Computed values

DD-r2SCANH predicts that an Ag substitutional on Mg in MgGeP2 (#122) (1-in-10 replacement) has a computed widest gap in the density of states around EF of 1.303 eV, a net spin magnetisation per cell of 1 Bohr magnetons and a maximum atom-resolved spin moment of 0.119 Bohr magnetons. In the lab, undoped MgGeP2 (sphalerite, F-43m) shows a band gap of 2.0 eV. HSE06 predicts that the (100) surface of Cs5AuBr4 (I4/mmm) (10.2 Å film) has an ionisation energy of 4.60 eV.